DFT results

| compound | case | functional | remark | ⁷¹Ga quadrupolar coupling constant C_Q [MHz] |
|---|---|---|---|---|
| amorphous In-Ga oxide (In:Ga = 1:5) | Ga atom (bonded to 4 O; 3.69 Å from the defect) at an O vacancy holding one H (charge -1; as H on metal; the missing O was bonded to 3 Ga; nearest metals Ga at 1.6 Å, Ga at 1.8 Å, Ga at 2.5 Å, Ga at 3.4 Å and Ga at 3.6 Å) | LAK on r2SCAN geometries | such values missed their lab check; a learned potential made the glass; metals trap two of the electrons, and in HSE06 such forms are almost never as stable as charge +1; the sign means little, as η is near 1 | -15.7 |